Density, by material and method

### 2H-TaSe2
| source | value | notes |
|---|---|---|
| vdW-DF3-opt2 | 8.51 g/cm³ | calculated |
| DFT (r2SCAN) | 8.01 g/cm³ | calculated |
| vdW-DF-cx | 8.62 g/cm³ | calculated |
| optB86b-vdW | 8.43 g/cm³ | calculated |
| r2SCAN+D4 | 8.29 g/cm³ | calculated |
| r2SCAN+rVV10 | 8.43 g/cm³ | calculated |
| optB88-vdW | 8.22 g/cm³ | calculated |
| r2SCAN+D3(BJ) | 8.428 g/cm³ | calculated |
| lab | 8.66 g/cm³ | 2H |

### NiP3 (Im-3)
| source | value | notes |
|---|---|---|
| DFT-PBE | 4.19 g/cm³ | calculated |
| DFT (r2SCAN) | 4.25 g/cm³ | calculated |
| DFT-PBEsol | 4.348 g/cm³ | calculated |
| lab | 4.16 g/cm³ | pycnometry |
| lab | 4.19 g/cm³ | - |
| lab | 4.212 g/cm³ | x-ray |

### NdCl3·6H2O (P2/c)
| source | value | notes |
|---|---|---|
| r2SCAN+rVV10 | 2.42 g/cm³ | calculated |
| lab | 2.331 g/cm³ | X-ray density |

### YFeO3 (Pnma)
| source | value | notes |
|---|---|---|
| r2SCAN+rVV10 | 5.17 g/cm³ | calculated |
| lab | 5.667 g/cm³ | perovskite, from unit-cell volume |

### CoO2H (R-3m)
| source | value | notes |
|---|---|---|
| DFT-PBEsol | 5.07 g/cm³ | calculated |
| r2SCAN+U | 5.03 g/cm³ | calculated |
| DFT (r2SCAN) | 5.049 g/cm³ | calculated |
| r2SCAN+rVV10 | 5.08 g/cm³ | calculated |
| hybrid DFT (HSE06) | 5.09 g/cm³ | calculated |
| lab | 4.931 g/cm³ | heterogenite, calculated from X-ray cell |
| lab | 4.92 g/cm³ | NaHF2 type, X-ray density, X-ray powder diffraction |

### BaCl2·H2O (Pnma)
| source | value | notes |
|---|---|---|
| DFT (r2SCAN) | 3.32 g/cm³ | calculated |
| lab | 3.28 g/cm³ | orthorhombic |

### KH4F5 (I41/a)
| source | value | notes |
|---|---|---|
| DFT (r2SCAN) | 1.86 g/cm³ | calculated |
| DFT-PBE | 1.67 g/cm³ | calculated |
| r2SCAN+rVV10 | 1.93 g/cm³ | calculated |
| lab | 1.7 g/cm³ | scheelite type, single crystal, X-ray density, single-crystal X-ray diffraction |

### ThP (Fm-3m)
| source | value | notes |
|---|---|---|
| r2SCAN+rVV10 | 8.72 g/cm³ | calculated |
| DFT-PBE | 8.7 g/cm³ | calculated |
| DFT-PBEsol | 8.95 g/cm³ | calculated |
| DFT (r2SCAN) | 8.64 g/cm³ | calculated |
| lab | 8.81 g/cm³ | NaCl type, 298 K, P-deficient |
| lab | 8.813 g/cm³ | X-ray |